First-principles data

amorphous In-Zn oxide (In:Zn = 1:3), O atom (neighbours In at 2.16 Å (which has 5 O), In at 2.21 Å (5 O), In at 2.32 Å (5 O), Zn at 2.48 Å (5 O); 1.65 Å from the defect) at an O vacancy (charge +2; the missing O was bonded to 3 In and 1 Zn; nearest metals In at 2.0 Å, Zn at 2.3 Å, In at 2.4 Å, In at 2.7 Å and In at 3.5 Å) | r2SCAN ΔSCF (remark: not checked against measurements; a learned potential made the glass; includes a lasting rearrangement of the glass; without the cell's charged background, about 0.2 eV higher per unit of positive charge) | O 1s BE shift vs. mean O BE of the defect-free film -0.18 eV
AlGa₃P₄ (P4̄3m, #215), substitutional Nb impurity at the Al site, ordered alloy | DD-RSH-CAM (remark: less sure for a partly filled d or f shell) | transition level ε(+/0) measured from the VBM 0.72 eV | donor ionization energy (+/0) 1.66 eV
amorphous In-Zn oxide (In:Zn = 2:1), mean spectrum of 8 random O atoms, defect-free, quenched sample 1, 1 eV broadening, energy scale calibrated to ZnO's measured peak | r2SCAN with half a core hole (remark: not checked against measurements; a learned potential made the glass) | O K-edge XAS peak cross-section (1st of 2 peaks) 0.89 Mb | O K-edge absorption cross section at the 2nd of 2 peaks 0.93 Mb
AlSc (Pm3̄m, #221), W dissolved, element-rich limits at μi = μi(pure element) or where a vacancy formation energy reaches zero, other compounds neglected | RPBE on r2SCAN geometries (remark: the same calculation in r2SCAN missed its lab check; this route is in doubt) | Sc-rich equilibrium activation enthalpy of diffusion via V_Sc, with its most stable site as the zero of energy 4.66 eV | equilibrium activation energy Q for diffusion via Al vacancies in the Sc-rich limit, measured from its lowest-energy site 3.13 eV | equilibrium activation energy Q for diffusion via Sc vacancies in the Al-rich limit, measured from its lowest-energy site 2.06 eV | Al-rich equilibrium activation enthalpy of diffusion via V_Al, with its most stable site as the zero of energy 4.00 eV
VCl₄ + SiH₄ → V(SiH₃)Cl₃ + HCl (silylation, gas phase) | PBE0-D3(BJ)//ωB97X-D3(BJ) (remark: not checked against measurements) | enthalpy of reaction at 298 K 101.3 kJ/mol
monoclinic hafnium oxide, defect pair of a substitutional Sr impurity at the Hf site and interstitial F, charge -3, atom: F with 3 Hf at 2.21 to 2.82 Å, 7 O at 2.36 to 2.75 Å and 1 Sr at 2.48 Å, part of the defect | PBEsol ΔSCF on r2SCAN geometries (remark: such values missed their lab check, which had only other elements) | F 1s XPS chemical shift vs. F on the O site (q = +1) -2.31 eV
Zr migration along the Σ5 (210)[001] symmetric tilt grain boundary in fcc Cu | PBEsol (remark: the same calculation in r2SCAN missed its lab check) | Ea along [001], with any defect formation energy included 1.77 eV | Ea along [12̄0], with any defect formation energy included 2.05 eV
zirconium nitride (ZrN) (Fm3̄m, #225), constant hydrostatic P = −2 GPa, tension ∥ [111], other σij relaxed, σ and ε referenced to the state under P alone | RPBE | true tensile stress σ at ε = 15% 41.9 GPa | true tensile stress σ at ε = 17.5% 48.0 GPa
amorphous-phase GeSe₂, reaction Se-Se + HCl → Se-Cl + H-Se of one molecule with one Se-Se bond, lowest obtained in a survey of bonds of the same type | r2SCAN on r2SCAN+rVV10 geometries (remark: the same calculation in r2SCAN+rVV10 missed its lab check on reaction energies; a learned potential made the glass; the attacked bond doesn't fully break) | energy of reaction from the separated gas molecule and glass, negative when energetically favored 0.41 eV
zinc sulfide (ZnS) (F4̄3m, #216), (112) APB, rigidly shifted along the boundary plane from the ideal structure, averaged over two inequivalent boundaries | r²SCAN (remark: not checked against measurements; the two boundaries charge each other, so it depends on their spacing) | planar fault energy 2569 mJ/m²
titanium nitride (TiN) (Fm3̄m, #225), close-packed A-type step (square microfacet) on the Ti-terminated (111) surface, unreconstructed single-height step, (335) vicinal with 9.5 Å terraces, PBEsol 2nd-most-stable edge at midpoint μ, minimum coordination 3 at Ti, surplus of 0.33 N atoms per period over bulk plus terraces | PBEsol | step relaxation energy per period (unrelaxed minus relaxed) 242 meV | total coordination deficit per step period relative to the terraces (r_cut = 2.53 Å) 0.00 | step-edge repeat length 2.98 Å | h_step 2.43 Å
germanium (100) surface in the 2×1 reconstruction with one hydrogen atom at each end of every dimer, etch step (*Ge)2(*GeH)Ge(NH2) + HCl(g) → (*Ge)2GeCl(NH2) + *GeH2 (HCl breaking the Ge-Ge dimer bond), 1.28 nm² supercell | HSE06-D3(BJ)//r2SCAN+rVV10 with a ωB97M-V cluster correction (remark: not checked against measurements) | reaction energy ΔEr (product relative to isolated reactants) -0.78 eV
W(NH₂)F₅ + NH₃ → W(NH₂)₂F₄ + HF (gas-phase protonolysis) | ωB97M-V//ωB97X-D3(BJ) (ωB97X-V for some structures) (remark: this method missed its lab check on activation energies) | enthalpy barrier at 298 K with respect to the free reactants on the singlet potential energy surface 60.1 kJ/mol
SiH₃N(CH₃)₂* → SiH₂N(CH₃)₂* + H* on δ-Ni₂Si(100) (b < a < c), Ni-terminated, 5.7 Cl nm⁻² precoverage, 1.05 nm² surface supercell | harmonic transition-state theory on r2SCAN+rVV10//rev-vdW-DF2 (remark: the same calculation in rev-vdW-DF2 missed its lab check on clean surfaces' barriers; the layer rearranges into a higher form than its reference, and a lower one may exist; it may split as it lands; may be too fast, as any rise to the separated fragments isn't counted) | lg(k_fwd/s⁻¹) at 200 °C 12.7 | lg(k_fwd/s⁻¹) at 300 °C 12.7 | lg(k_fwd/s⁻¹) at 400 °C 12.7
non-crystalline Al₂O₃ layer over a non-crystalline In₃GaZn₂O₈ underlayer, In atom (bonded to 4 O at 2.08 to 2.16 Å and 1 N at 2.19 Å; bonded to the added N; 6.4 Å into the amorphous In3GaZn2O8 from the interface) at an O vacancy with added N (charge +1; 7.0 Å into the amorphous In3GaZn2O8 from the interface) in a stack | PBEsol ΔSCF on HSE06 geometries (remark: atoms' shifts narrowly missed their lab check; one small model of the interface; includes a wider rearrangement of the stack) | In 3d core-level shift (CLS) referenced to the same atom in the defect-free cell 0.37 eV | ΔEB^initial(In 3d) vs. the same atom without the defect 0.46 eV | contribution of final-state screening to the indium 3d XPS shift compared with the same atom without the defect -0.09 eV
bare Ru(0001), C atom (bonded to H, 2 C and Ru, and to Ru of the surface) of intact adsorbed RuCp2, coverage 0.99 per nm² | r2SCAN on r2SCAN+rVV10 geometries (remark: partly dissociated, with a bond stretched by over 18%) | Bader charge on C in the ground state -0.17 e | C Bader charge (core-hole state, incl. hole charge) -1.09 e | adsorbate Bader electron gain in the core-hole state (overstates charge transfer) 0.93